Relaxed structures from a DFT study of Mg on Si's site at the threading edge (a-type) dislocation in SiC (P63mc)

They can include metastable forms and reference structures, such as a clean host or a free molecule. Learned potentials proposed many of the starting structures, and made any amorphous part.

The defect in the perfect supercell (C240MgSi239, charge -2), relaxed in r2SCAN:
480
Lattice="15.3883 -15.992 0 15.3883 15.992 0 0 0 10.0766" pbc="T T T"
Si 12.301 -10.65 -0.001
Si 18.474 -10.649 0
Si 6.168 0.001 -0.001
Si 24.606 0.001 -0.001
Si 12.304 10.646 -0.001
Si 18.471 10.647 -0.001
C 13.848 -13.325 1.887
C 16.927 -13.325 1.887
C 12.308 -10.654 1.889
C 15.387 -10.659 1.885
C 18.467 -10.654 1.889
C 7.695 -7.996 1.887
C 10.771 -7.992 1.888
C 13.849 -7.993 1.887
C 16.926 -7.993 1.887
C 20.004 -7.992 1.888
C 6.157 -5.333 1.887
C 9.234 -5.33 1.887
C 12.311 -5.329 1.887
C 15.388 -5.329 1.887
C 18.465 -5.329 1.887
C 21.542 -5.33 1.887
C 24.618 -5.333 1.887
C 4.618 -2.668 1.884
C 7.696 -2.666 1.887
C 10.773 -2.665 1.887
C 13.85 -2.665 1.887
C 16.926 -2.665 1.887
C 20.002 -2.665 1.887
C 23.079 -2.666 1.887
C 26.156 -2.668 1.884
C 3.079 -0.002 1.887
C 6.162 -0.003 1.889
C 9.236 -0.001 1.888
C 12.312 0 1.887
C 15.388 0 1.887
C 18.463 0 1.887
C 21.539 -0.001 1.888
C 24.613 -0.002 1.889
C 27.695 -0.002 1.887
C 4.617 2.666 1.888
C 7.695 2.664 1.888
C 10.772 2.664 1.887
C 13.849 2.665 1.887
C 16.927 2.665 1.887
C 20.003 2.664 1.887
C 23.081 2.664 1.888
C 26.158 2.666 1.888
C 6.155 5.331 1.888
C 9.231 5.328 1.888
C 12.309 5.329 1.888
C 15.388 5.329 1.887
C 18.466 5.329 1.887
C 21.544 5.329 1.887
C 24.621 5.331 1.888
C 7.692 7.995 1.888
C 10.768 7.992 1.888
C 13.848 7.993 1.888
C 16.928 7.993 1.888
C 20.008 7.992 1.888
C 12.304 10.654 1.889
C 15.387 10.658 1.888
C 18.471 10.654 1.889
C 13.846 13.323 1.887
C 16.928 13.323 1.887
C 15.386 15.991 2.061
Si 15.387 -14.242 2.534
Si 13.85 -11.56 2.513
Si 16.925 -11.56 2.514
Si 9.234 -8.886 2.518
Si 12.311 -8.886 2.519
Si 15.388 -8.89 2.516
Si 18.465 -8.886 2.519
Si 21.541 -8.886 2.518
Si 7.693 -6.219 2.518
Si 10.771 -6.219 2.518
Si 13.849 -6.221 2.518
Si 16.926 -6.221 2.518
Si 20.005 -6.219 2.518
Si 23.082 -6.219 2.518
Si 6.15 -3.552 2.516
Si 9.231 -3.553 2.518
Si 12.31 -3.554 2.518
Si 15.388 -3.554 2.518
Si 18.466 -3.554 2.518
Si 21.545 -3.553 2.518
Si 24.625 -3.552 2.516
Si 1.515 -0.877 2.533
Si 4.606 -0.886 2.513
Si 7.691 -0.889 2.519
Si 10.771 -0.889 2.518
Si 13.849 -0.888 2.518
Si 16.927 -0.888 2.518
Si 20.004 -0.889 2.518
Si 23.083 -0.889 2.519
Si 26.167 -0.886 2.513
Si 29.257 -0.878 2.534
Si 3.066 1.77 2.516
Si 6.149 1.774 2.518
Si 9.23 1.776 2.518
Si 12.309 1.777 2.518
Si 15.388 1.777 2.518
Si 18.466 1.777 2.518
Si 21.546 1.776 2.518
Si 24.626 1.774 2.518
Si 27.708 1.77 2.515
Si 4.611 4.438 2.518
Si 7.69 4.44 2.518
Si 10.77 4.442 2.518
Si 13.849 4.443 2.518
Si 16.927 4.443 2.518
Si 20.006 4.442 2.518
Si 23.086 4.44 2.518
Si 26.164 4.438 2.518
Si 9.23 7.106 2.519
Si 12.31 7.109 2.518
Si 15.388 7.11 2.518
Si 18.466 7.109 2.518
Si 21.545 7.106 2.518
Si 10.771 9.773 2.519
Si 13.849 9.777 2.518
Si 16.926 9.777 2.517
Si 20.004 9.773 2.519
Si 12.316 12.442 2.513
Si 15.387 12.448 2.515
Si 18.457 12.442 2.513
C 15.387 -14.195 4.438
C 13.847 -11.541 4.408
C 16.928 -11.541 4.408
C 9.234 -8.885 4.413
C 12.309 -8.88 4.413
C 15.388 -8.88 4.412
C 18.466 -8.88 4.414
C 21.541 -8.885 4.413
C 7.696 -6.22 4.413
C 10.772 -6.217 4.413
C 13.849 -6.216 4.412
C 16.926 -6.216 4.412
C 20.003 -6.217 4.413
C 23.079 -6.221 4.413
C 6.159 -3.557 4.412
C 9.235 -3.554 4.412
C 12.311 -3.552 4.412
C 15.388 -3.552 4.412
C 18.464 -3.553 4.413
C 21.54 -3.554 4.413
C 24.616 -3.557 4.412
C 1.556 -0.901 4.438
C 4.625 -0.893 4.408
C 7.699 -0.89 4.413
C 10.774 -0.888 4.413
C 13.85 -0.888 4.413
C 16.926 -0.888 4.413
C 20.001 -0.889 4.413
C 23.076 -0.89 4.413
C 26.15 -0.893 4.408
C 29.217 -0.901 4.438
C 3.076 1.775 4.414
C 6.155 1.776 4.414
C 9.233 1.776 4.413
C 12.311 1.777 4.413
C 15.388 1.777 4.413
C 18.465 1.777 4.413
C 21.542 1.776 4.413
C 24.62 1.776 4.414
C 27.699 1.775 4.414
C 4.615 4.442 4.414
C 7.692 4.441 4.413
C 10.771 4.441 4.413
C 13.849 4.442 4.413
C 16.927 4.442 4.413
C 20.005 4.441 4.413
C 23.083 4.441 4.413
C 26.16 4.442 4.414
C 9.23 7.105 4.413
C 12.309 7.106 4.413
C 15.388 7.107 4.413
C 18.467 7.106 4.413
C 21.546 7.105 4.413
C 10.766 9.768 4.414
C 13.848 9.771 4.414
C 16.927 9.771 4.414
C 20.009 9.768 4.413
C 12.302 12.43 4.408
C 15.387 12.437 4.414
C 18.472 12.431 4.408
Si 13.854 -13.323 5.043
Si 16.921 -13.323 5.043
Si 12.314 -10.662 5.037
Si 15.387 -10.664 5.035
Si 18.461 -10.663 5.037
Si 7.696 -7.997 5.037
Si 10.773 -7.996 5.037
Si 13.85 -7.997 5.036
Si 16.925 -7.997 5.037
Si 20.002 -7.996 5.037
Si 6.155 -5.33 5.036
Si 9.233 -5.33 5.036
Si 12.311 -5.331 5.036
Si 15.388 -5.331 5.036
Si 18.465 -5.331 5.036
Si 21.542 -5.331 5.037
Si 24.619 -5.331 5.037
Si 4.614 -2.665 5.035
Si 7.692 -2.666 5.036
Si 10.771 -2.665 5.036
Si 13.849 -2.665 5.036
Si 16.927 -2.665 5.036
Si 20.004 -2.666 5.036
Si 23.082 -2.666 5.037
Si 26.16 -2.666 5.035
Si -0.002 -0.001 5.048
Si 3.078 -0.008 5.043
Si 6.151 -0.003 5.037
Si 9.231 -0.001 5.037
Si 12.31 0 5.036
Si 15.388 0 5.036
Si 18.465 0 5.036
Si 21.544 -0.001 5.037
Si 24.623 -0.003 5.037
Si 27.696 -0.008 5.043
Si 4.606 2.659 5.04
Si 7.688 2.662 5.037
Si 10.769 2.665 5.037
Si 13.848 2.666 5.036
Si 16.927 2.666 5.036
Si 20.007 2.665 5.037
Si 23.087 2.662 5.037
Si 26.169 2.659 5.04
Si 6.149 5.327 5.038
Si 9.228 5.329 5.037
Si 12.308 5.332 5.037
Si 15.388 5.333 5.037
Si 18.467 5.332 5.037
Si 21.547 5.329 5.037
Si 24.626 5.328 5.037
Si 7.691 7.995 5.037
Si 10.768 7.995 5.037
Si 13.848 8 5.037
Si 16.927 8 5.037
Si 20.007 7.996 5.037
Si 12.308 10.663 5.037
Si 15.387 10.67 5.04
Si 18.467 10.664 5.037
Si 13.841 13.327 5.043
Si 16.933 13.327 5.043
C 13.844 -13.311 6.916
C 16.93 -13.312 6.917
C 12.307 -10.655 6.925
C 15.387 -10.656 6.924
C 18.468 -10.655 6.925
C 7.695 -7.997 6.925
C 10.771 -7.992 6.925
C 13.849 -7.992 6.925
C 16.927 -7.992 6.925
C 20.005 -7.993 6.925
C 6.157 -5.333 6.925
C 9.233 -5.33 6.925
C 12.311 -5.329 6.925
C 15.388 -5.328 6.925
C 18.465 -5.329 6.925
C 21.542 -5.33 6.925
C 24.617 -5.334 6.925
C 4.62 -2.669 6.924
C 7.697 -2.666 6.925
C 10.773 -2.665 6.925
C 13.85 -2.664 6.925
C 16.926 -2.664 6.925
C 20.002 -2.665 6.925
C 23.078 -2.667 6.925
C 26.154 -2.669 6.924
C -0.001 -0.001 6.945
C 3.092 -0.005 6.916
C 6.161 -0.001 6.925
C 9.237 -0.001 6.925
C 12.312 0 6.925
C 15.388 0 6.925
C 18.463 0 6.925
C 21.538 -0.001 6.925
C 24.613 -0.001 6.925
C 27.682 -0.005 6.916
C 4.616 2.665 6.93
C 7.695 2.664 6.926
C 10.772 2.664 6.926
C 13.849 2.665 6.925
C 16.926 2.665 6.925
C 20.003 2.665 6.925
C 23.081 2.664 6.926
C 26.158 2.665 6.929
C 6.155 5.331 6.926
C 9.231 5.328 6.926
C 12.31 5.329 6.926
C 15.388 5.329 6.925
C 18.466 5.329 6.926
C 21.544 5.329 6.925
C 24.621 5.331 6.926
C 7.692 7.995 6.926
C 10.768 7.991 6.925
C 13.848 7.993 6.926
C 16.927 7.993 6.926
C 20.007 7.992 6.925
C 12.306 10.654 6.925
C 15.387 10.658 6.929
C 18.469 10.654 6.924
C 13.837 13.313 6.916
C 16.938 13.313 6.916
Si 12.315 -12.438 7.567
Si 15.387 -12.446 7.557
Si 18.46 -12.438 7.567
Si 10.773 -9.772 7.557
Si 13.85 -9.775 7.557
Si 16.925 -9.776 7.557
Si 20.002 -9.772 7.558
Si 9.233 -7.107 7.556
Si 12.311 -7.108 7.556
Si 15.388 -7.109 7.556
Si 18.465 -7.108 7.556
Si 21.543 -7.107 7.557
Si 4.614 -4.441 7.557
Si 7.692 -4.442 7.556
Si 10.771 -4.442 7.556
Si 13.849 -4.443 7.556
Si 16.927 -4.443 7.556
Si 20.004 -4.442 7.556
Si 23.083 -4.442 7.556
Si 26.161 -4.442 7.557
Si 3.07 -1.774 7.557
Si 6.152 -1.777 7.557
Si 9.231 -1.777 7.556
Si 12.31 -1.777 7.556
Si 15.388 -1.777 7.556
Si 18.466 -1.777 7.556
Si 21.544 -1.777 7.556
Si 24.623 -1.777 7.557
Si 27.704 -1.775 7.557
Si 1.557 0.899 7.576
Si 4.613 0.883 7.567
Si 7.693 0.886 7.558
Si 10.771 0.888 7.556
Si 13.849 0.888 7.556
Si 16.927 0.889 7.556
Si 20.004 0.888 7.556
Si 23.082 0.886 7.557
Si 26.161 0.884 7.567
Si 29.216 0.899 7.576
Si 6.149 3.55 7.559
Si 9.229 3.552 7.557
Si 12.309 3.554 7.556
Si 15.388 3.555 7.556
Si 18.466 3.554 7.556
Si 21.546 3.552 7.557
Si 24.626 3.551 7.559
Si 7.691 6.217 7.557
Si 10.769 6.217 7.557
Si 13.848 6.22 7.557
Si 16.927 6.22 7.557
Si 20.007 6.218 7.557
Si 23.085 6.218 7.557
Si 9.231 8.884 7.557
Si 12.307 8.884 7.557
Si 15.388 8.888 7.559
Si 18.468 8.884 7.557
Si 21.544 8.884 7.556
Si 13.845 11.552 7.567
Si 16.929 11.552 7.567
Si 15.387 14.191 7.575
C 15.388 -12.435 9.449
C 3.079 -1.779 9.449
C 27.695 -1.779 9.449
C 1.712 0.989 9.384
C 29.063 0.988 9.384
C 15.387 14.013 9.383
C 12.289 -12.398 9.458
C 18.486 -12.398 9.458
C 10.762 -9.757 9.451
C 13.847 -9.766 9.451
C 16.928 -9.766 9.451
C 20.013 -9.757 9.452
C 9.23 -7.102 9.451
C 12.309 -7.104 9.451
C 15.388 -7.103 9.451
C 18.466 -7.104 9.451
C 21.545 -7.103 9.451
C 4.62 -4.448 9.451
C 7.696 -4.442 9.451
C 10.772 -4.441 9.451
C 13.849 -4.44 9.451
C 16.926 -4.44 9.451
C 20.003 -4.441 9.451
C 23.079 -4.442 9.451
C 26.154 -4.448 9.451
C 6.16 -1.779 9.451
C 9.236 -1.778 9.451
C 12.312 -1.777 9.451
C 15.388 -1.776 9.451
C 18.464 -1.777 9.451
C 21.539 -1.778 9.451
C 24.614 -1.779 9.451
C 4.66 0.886 9.458
C 7.712 0.887 9.452
C 10.778 0.887 9.451
C 13.851 0.888 9.451
C 16.924 0.888 9.451
C 19.997 0.888 9.451
C 23.063 0.888 9.451
C 26.113 0.886 9.457
C 6.162 3.557 9.453
C 9.235 3.552 9.452
C 12.311 3.551 9.451
C 15.388 3.551 9.451
C 18.464 3.551 9.451
C 21.54 3.552 9.451
C 24.613 3.557 9.452
C 7.696 6.22 9.452
C 10.769 6.212 9.451
C 13.848 6.213 9.451
C 16.927 6.213 9.451
C 20.007 6.212 9.451
C 23.08 6.22 9.451
C 9.231 8.882 9.451
C 12.301 8.866 9.451
C 15.388 8.874 9.452
C 18.474 8.867 9.451
C 21.544 8.882 9.451
C 13.824 11.51 9.458
C 16.951 11.51 9.457
Mg -0.001 -0.001 10.044
Si 13.828 -13.337 10.061
Si 16.947 -13.336 10.061
Si 15.387 -10.672 10.071
Si 7.693 -7.996 10.075
Si 10.768 -7.991 10.075
Si 13.849 -7.998 10.074
Si 16.926 -7.998 10.074
Si 20.008 -7.991 10.075
Si 6.153 -5.33 10.074
Si 9.23 -5.329 10.074
Si 12.31 -5.331 10.074
Si 15.388 -5.331 10.074
Si 18.466 -5.331 10.074
Si 21.545 -5.329 10.075
Si 24.622 -5.33 10.074
Si 4.606 -2.661 10.071
Si 7.69 -2.665 10.074
Si 10.771 -2.666 10.074
Si 13.849 -2.666 10.074
Si 16.927 -2.666 10.074
Si 20.005 -2.665 10.075
Si 23.084 -2.665 10.074
Si 26.169 -2.661 10.071
Si 3.078 0.022 10.061
Si 9.238 0 10.075
Si 12.312 0 10.075
Si 15.388 0 10.075
Si 18.463 0 10.075
Si 21.537 0 10.075
Si 27.696 0.022 10.06
Si 4.614 2.664 10.073
Si 7.693 2.663 10.075
Si 10.771 2.664 10.075
Si 13.849 2.665 10.074
Si 16.926 2.665 10.074
Si 20.004 2.664 10.074
Si 23.081 2.664 10.074
Si 26.16 2.664 10.072
Si 6.154 5.331 10.075
Si 9.231 5.328 10.075
Si 12.309 5.329 10.075
Si 15.388 5.33 10.075
Si 18.466 5.329 10.075
Si 21.545 5.328 10.075
Si 24.621 5.331 10.074
Si 7.694 7.996 10.075
Si 10.768 7.989 10.075
Si 13.848 7.994 10.074
Si 16.927 7.994 10.074
Si 20.007 7.99 10.075
Si 15.387 10.661 10.072
Si 13.866 13.313 10.061
Si 16.908 13.313 10.06

The defect in the perfect supercell (C240MgSi239, net moment 2 μB), relaxed in r2SCAN:
480
Lattice="15.3883 -15.992 0 15.3883 15.992 0 0 0 10.0766" pbc="T T T"
Si 13.841 -13.302 0.006
Si 16.934 -13.296 0.009
Si 12.306 -10.644 0.001
Si 18.47 -10.644 0.001
Si 3.107 -0.009 0.009
Si 6.173 -0.005 0.001
Si 24.604 -0.005 0
Si 27.673 -0.006 0.005
Si 4.622 2.669 0
Si 12.298 10.648 0
Si 18.478 10.648 0.001
Si 15.388 10.654 -0.001
Si 13.83 13.306 0.006
Si 16.945 13.306 0.007
C 13.851 -13.325 1.891
C 16.926 -13.324 1.892
C 12.31 -10.656 1.887
C 15.388 -10.657 1.885
C 18.467 -10.656 1.887
C 7.695 -7.997 1.886
C 10.772 -7.994 1.886
C 13.849 -7.993 1.886
C 16.927 -7.993 1.886
C 20.005 -7.994 1.886
C 6.158 -5.332 1.886
C 9.234 -5.33 1.886
C 12.311 -5.329 1.886
C 15.388 -5.328 1.886
C 18.465 -5.329 1.886
C 21.542 -5.33 1.886
C 24.619 -5.332 1.886
C 4.62 -2.668 1.885
C 7.697 -2.666 1.886
C 10.773 -2.665 1.886
C 13.85 -2.664 1.886
C 16.927 -2.664 1.886
C 20.003 -2.665 1.886
C 23.08 -2.666 1.886
C 26.157 -2.668 1.884
C 3.08 -0.003 1.893
C 6.16 -0.002 1.887
C 9.236 0 1.886
C 12.312 0 1.886
C 15.388 0.001 1.886
C 18.465 0 1.886
C 21.541 0 1.886
C 24.616 -0.002 1.886
C 27.699 -0.002 1.89
C 4.618 2.666 1.887
C 7.695 2.665 1.886
C 10.772 2.665 1.886
C 13.85 2.665 1.886
C 16.927 2.665 1.886
C 20.004 2.665 1.886
C 23.081 2.665 1.886
C 26.159 2.666 1.886
C 6.155 5.331 1.886
C 9.232 5.33 1.886
C 12.31 5.33 1.886
C 15.388 5.33 1.886
C 18.466 5.33 1.886
C 21.544 5.33 1.886
C 24.621 5.331 1.886
C 7.693 7.996 1.886
C 10.77 7.994 1.886
C 13.849 7.994 1.886
C 16.928 7.994 1.886
C 20.007 7.994 1.886
C 12.306 10.657 1.887
C 15.388 10.659 1.886
C 18.47 10.657 1.887
C 13.847 13.326 1.891
C 16.93 13.326 1.891
C 0.003 0 2.043
Si 15.389 -14.234 2.538
Si 13.85 -11.548 2.516
Si 16.927 -11.547 2.517
Si 9.234 -8.884 2.517
Si 12.311 -8.881 2.518
Si 15.388 -8.881 2.517
Si 18.466 -8.88 2.518
Si 21.543 -8.884 2.517
Si 7.696 -6.22 2.517
Si 10.773 -6.218 2.517
Si 13.85 -6.217 2.517
Si 16.927 -6.217 2.517
Si 20.004 -6.217 2.517
Si 23.08 -6.22 2.517
Si 6.158 -3.556 2.517
Si 9.235 -3.554 2.517
Si 12.312 -3.553 2.517
Si 15.388 -3.552 2.517
Si 18.465 -3.553 2.517
Si 21.542 -3.554 2.517
Si 24.619 -3.555 2.516
Si 1.523 -0.879 2.539
Si 4.619 -0.891 2.518
Si 7.698 -0.89 2.518
Si 10.774 -0.888 2.517
Si 13.85 -0.888 2.517
Si 16.927 -0.888 2.517
Si 20.003 -0.888 2.517
Si 23.079 -0.89 2.518
Si 26.159 -0.89 2.516
Si 29.255 -0.879 2.536
Si 3.077 1.776 2.517
Si 6.156 1.776 2.517
Si 9.234 1.777 2.517
Si 12.311 1.777 2.517
Si 15.388 1.777 2.517
Si 18.465 1.777 2.517
Si 21.543 1.776 2.517
Si 24.621 1.776 2.517
Si 27.7 1.776 2.516
Si 4.616 4.443 2.517
Si 7.694 4.442 2.517
Si 10.771 4.442 2.517
Si 13.849 4.442 2.517
Si 16.927 4.442 2.517
Si 20.005 4.442 2.517
Si 23.083 4.441 2.517
Si 26.161 4.443 2.517
Si 9.231 7.106 2.517
Si 12.31 7.107 2.517
Si 15.388 7.107 2.517
Si 18.467 7.106 2.517
Si 21.545 7.106 2.517
Si 10.769 9.77 2.518
Si 13.848 9.772 2.517
Si 16.928 9.772 2.517
Si 20.008 9.77 2.518
Si 12.308 12.437 2.516
Si 15.388 12.439 2.516
Si 18.468 12.437 2.517
C 15.389 -14.196 4.436
C 13.848 -11.541 4.408
C 16.928 -11.54 4.409
C 9.234 -8.884 4.412
C 12.31 -8.88 4.412
C 15.388 -8.88 4.411
C 18.466 -8.88 4.412
C 21.542 -8.884 4.412
C 7.697 -6.22 4.412
C 10.773 -6.218 4.412
C 13.85 -6.216 4.412
C 16.927 -6.216 4.412
C 20.004 -6.217 4.412
C 23.08 -6.22 4.411
C 6.16 -3.556 4.411
C 9.235 -3.554 4.412
C 12.312 -3.553 4.412
C 15.388 -3.552 4.412
C 18.465 -3.553 4.411
C 21.541 -3.554 4.411
C 24.617 -3.556 4.411
C 1.556 -0.899 4.437
C 4.625 -0.892 4.409
C 7.699 -0.889 4.412
C 10.774 -0.888 4.412
C 13.85 -0.888 4.412
C 16.926 -0.888 4.412
C 20.003 -0.888 4.411
C 23.078 -0.89 4.412
C 26.152 -0.892 4.407
C 29.221 -0.898 4.435
C 3.077 1.776 4.412
C 6.156 1.776 4.412
C 9.234 1.777 4.412
C 12.311 1.777 4.412
C 15.388 1.777 4.412
C 18.465 1.777 4.412
C 21.543 1.777 4.412
C 24.621 1.776 4.411
C 27.7 1.776 4.411
C 4.616 4.443 4.412
C 7.693 4.442 4.412
C 10.771 4.442 4.412
C 13.849 4.442 4.412
C 16.927 4.442 4.412
C 20.005 4.442 4.412
C 23.083 4.442 4.412
C 26.161 4.443 4.412
C 9.231 7.106 4.412
C 12.31 7.107 4.412
C 15.388 7.107 4.412
C 18.467 7.107 4.412
C 21.545 7.106 4.412
C 10.768 9.77 4.412
C 13.849 9.772 4.412
C 16.928 9.772 4.412
C 20.008 9.769 4.412
C 12.303 12.432 4.408
C 15.388 12.438 4.412
C 18.474 12.432 4.409
Si 13.85 -13.317 5.032
Si 16.926 -13.317 5.032
Si 12.31 -10.658 5.034
Si 15.388 -10.656 5.034
Si 18.466 -10.657 5.034
Si 7.695 -7.997 5.035
Si 10.772 -7.994 5.035
Si 13.849 -7.993 5.035
Si 16.927 -7.993 5.035
Si 20.005 -7.994 5.035
Si 6.158 -5.333 5.035
Si 9.234 -5.33 5.035
Si 12.311 -5.329 5.035
Si 15.388 -5.329 5.035
Si 18.465 -5.329 5.035
Si 21.542 -5.33 5.035
Si 24.619 -5.332 5.035
Si 4.621 -2.668 5.034
Si 7.697 -2.666 5.035
Si 10.773 -2.665 5.035
Si 13.85 -2.664 5.035
Si 16.927 -2.664 5.035
Si 20.003 -2.665 5.035
Si 23.08 -2.666 5.035
Si 26.156 -2.668 5.033
Si 0 0 5.025
Si 3.086 -0.006 5.033
Si 6.159 -0.001 5.034
Si 9.236 0 5.035
Si 12.312 0 5.035
Si 15.388 0.001 5.035
Si 18.465 0 5.035
Si 21.541 0 5.035
Si 24.618 -0.002 5.034
Si 27.691 -0.006 5.032
Si 4.615 2.664 5.035
Si 7.694 2.665 5.035
Si 10.772 2.665 5.035
Si 13.85 2.666 5.035
Si 16.927 2.666 5.035
Si 20.005 2.665 5.035
Si 23.083 2.665 5.035
Si 26.162 2.664 5.035
Si 6.155 5.331 5.035
Si 9.232 5.33 5.035
Si 12.31 5.33 5.035
Si 15.388 5.33 5.035
Si 18.466 5.33 5.035
Si 21.544 5.329 5.035
Si 24.622 5.33 5.035
Si 7.693 7.995 5.035
Si 10.77 7.994 5.035
Si 13.849 7.995 5.035
Si 16.928 7.995 5.035
Si 20.007 7.994 5.035
Si 12.307 10.658 5.034
Si 15.388 10.662 5.035
Si 18.469 10.658 5.034
Si 13.84 13.322 5.032
Si 16.936 13.322 5.033
C 13.846 -13.309 6.912
C 16.931 -13.309 6.913
C 12.309 -10.656 6.923
C 15.388 -10.655 6.923
C 18.468 -10.656 6.923
C 7.695 -7.997 6.924
C 10.771 -7.993 6.924
C 13.849 -7.992 6.924
C 16.927 -7.992 6.924
C 20.005 -7.993 6.924
C 6.158 -5.333 6.924
C 9.234 -5.33 6.924
C 12.311 -5.329 6.924
C 15.388 -5.328 6.924
C 18.465 -5.329 6.924
C 21.542 -5.33 6.924
C 24.618 -5.333 6.924
C 4.621 -2.668 6.924
C 7.697 -2.666 6.924
C 10.773 -2.665 6.924
C 13.85 -2.664 6.924
C 16.927 -2.664 6.924
C 20.003 -2.665 6.924
C 23.079 -2.666 6.923
C 26.155 -2.669 6.923
C -0.001 0 6.944
C 3.095 -0.006 6.914
C 6.161 -0.001 6.923
C 9.236 0 6.924
C 12.312 0 6.924
C 15.388 0.001 6.924
C 18.465 0 6.924
C 21.54 0 6.924
C 24.615 -0.001 6.923
C 27.682 -0.006 6.912
C 4.618 2.666 6.926
C 7.695 2.665 6.924
C 10.772 2.665 6.924
C 13.85 2.665 6.924
C 16.927 2.665 6.924
C 20.004 2.665 6.924
C 23.081 2.665 6.924
C 26.159 2.666 6.925
C 6.156 5.331 6.924
C 9.232 5.33 6.924
C 12.31 5.33 6.924
C 15.388 5.33 6.924
C 18.466 5.33 6.924
C 21.544 5.33 6.924
C 24.621 5.331 6.924
C 7.693 7.995 6.924
C 10.77 7.993 6.924
C 13.849 7.994 6.924
C 16.928 7.994 6.924
C 20.007 7.993 6.924
C 12.307 10.656 6.923
C 15.388 10.659 6.925
C 18.47 10.656 6.923
C 13.836 13.314 6.912
C 16.941 13.314 6.913
Si 15.388 -12.434 7.55
Si 27.695 -1.779 7.549
Si 1.566 0.904 7.529
Si 29.208 0.905 7.532
Si 15.387 14.181 7.531
Si 12.307 -12.432 7.555
Si 18.469 -12.432 7.555
Si 10.77 -9.77 7.554
Si 13.848 -9.769 7.554
Si 16.928 -9.769 7.554
Si 20.006 -9.769 7.554
Si 9.233 -7.106 7.555
Si 12.31 -7.105 7.555
Si 15.388 -7.105 7.555
Si 18.466 -7.105 7.555
Si 21.544 -7.106 7.555
Si 4.619 -4.445 7.554
Si 7.696 -4.443 7.555
Si 10.773 -4.441 7.555
Si 13.85 -4.441 7.555
Si 16.927 -4.441 7.555
Si 20.004 -4.441 7.555
Si 23.081 -4.443 7.555
Si 26.157 -4.445 7.554
Si 3.081 -1.78 7.55
Si 6.159 -1.778 7.555
Si 9.235 -1.777 7.555
Si 12.312 -1.776 7.555
Si 15.388 -1.776 7.555
Si 18.465 -1.776 7.555
Si 21.541 -1.777 7.555
Si 24.617 -1.778 7.554
Si 4.623 0.888 7.556
Si 7.698 0.888 7.555
Si 10.774 0.889 7.555
Si 13.85 0.889 7.555
Si 16.927 0.889 7.555
Si 20.003 0.888 7.555
Si 23.078 0.888 7.554
Si 26.153 0.888 7.555
Si 6.157 3.554 7.555
Si 9.234 3.553 7.555
Si 12.311 3.553 7.555
Si 15.388 3.553 7.555
Si 18.466 3.553 7.555
Si 21.543 3.553 7.555
Si 24.62 3.554 7.555
Si 7.694 6.219 7.555
Si 10.771 6.217 7.555
Si 13.849 6.218 7.555
Si 16.927 6.218 7.555
Si 20.006 6.217 7.555
Si 23.082 6.219 7.555
Si 9.232 8.883 7.555
Si 12.308 8.881 7.554
Si 15.388 8.882 7.555
Si 18.468 8.88 7.554
Si 21.545 8.883 7.555
Si 13.846 11.543 7.555
Si 16.93 11.543 7.556
C 15.388 -12.43 9.447
C 10.767 -9.765 9.449
C 13.848 -9.766 9.449
C 16.928 -9.766 9.45
C 20.01 -9.765 9.449
C 9.232 -7.105 9.45
C 12.31 -7.104 9.45
C 15.388 -7.103 9.45
C 18.466 -7.104 9.45
C 21.544 -7.106 9.45
C 4.621 -4.447 9.45
C 7.697 -4.443 9.45
C 10.773 -4.441 9.45
C 13.85 -4.44 9.45
C 16.927 -4.44 9.45
C 20.004 -4.441 9.45
C 23.08 -4.443 9.449
C 26.155 -4.447 9.449
C 3.085 -1.782 9.447
C 6.161 -1.779 9.45
C 9.236 -1.777 9.45
C 12.312 -1.776 9.45
C 15.388 -1.776 9.45
C 18.465 -1.776 9.45
C 21.541 -1.777 9.45
C 24.615 -1.779 9.449
C 27.692 -1.781 9.446
C 7.703 0.889 9.449
C 10.775 0.889 9.45
C 13.85 0.889 9.45
C 16.926 0.889 9.45
C 20.001 0.889 9.45
C 23.073 0.889 9.449
C 26.13 0.889 9.45
C 1.738 1.004 9.365
C 29.045 1 9.364
C 6.16 3.556 9.45
C 9.235 3.553 9.45
C 12.311 3.553 9.45
C 15.388 3.553 9.45
C 18.465 3.553 9.45
C 21.542 3.553 9.45
C 24.617 3.556 9.45
C 7.695 6.219 9.45
C 10.771 6.216 9.45
C 13.849 6.217 9.45
C 16.927 6.217 9.45
C 20.006 6.216 9.45
C 23.081 6.219 9.45
C 9.231 8.883 9.45
C 12.306 8.875 9.449
C 15.388 8.878 9.45
C 18.47 8.875 9.449
C 21.545 8.882 9.45
C 13.836 11.523 9.45
C 15.388 13.99 9.364
C 12.295 -12.413 9.45
C 18.482 -12.414 9.45
C 4.646 0.89 9.45
C 16.94 11.523 9.45
Si 15.388 -10.652 10.074
Si 7.695 -7.996 10.074
Si 10.771 -7.991 10.074
Si 13.85 -7.991 10.074
Si 16.927 -7.991 10.074
Si 20.006 -7.99 10.074
Si 6.159 -5.333 10.074
Si 9.234 -5.33 10.074
Si 12.311 -5.328 10.074
Si 15.388 -5.328 10.074
Si 18.465 -5.328 10.074
Si 21.542 -5.33 10.074
Si 24.617 -5.333 10.074
Si 4.624 -2.67 10.074
Si 7.698 -2.667 10.074
Si 10.774 -2.665 10.074
Si 13.85 -2.664 10.074
Si 16.927 -2.664 10.074
Si 20.003 -2.665 10.074
Si 23.078 -2.667 10.074
Si 26.153 -2.67 10.073
Si 9.239 -0.001 10.074
Si 12.313 0 10.074
Si 15.388 0.001 10.074
Si 18.464 0 10.074
Si 21.538 -0.001 10.074
Si 7.697 2.665 10.074
Si 10.773 2.665 10.074
Si 13.85 2.665 10.074
Si 16.927 2.665 10.074
Si 20.003 2.665 10.074
Si 23.08 2.665 10.074
Si 26.155 2.668 10.075
Si 6.157 5.333 10.074
Si 9.233 5.329 10.074
Si 12.31 5.329 10.074
Si 15.388 5.329 10.074
Si 18.466 5.329 10.074
Si 21.544 5.329 10.074
Si 24.62 5.332 10.074
Si 7.693 7.996 10.074
Si 10.768 7.991 10.074
Si 13.848 7.992 10.074
Si 16.928 7.992 10.074
Si 20.009 7.991 10.074
Mg 15.386 15.991 10.061
